DFT results

ordered RuSe1.5S0.5 (P21) by r2SCAN+rVV10 -> compression modulus 162 GPa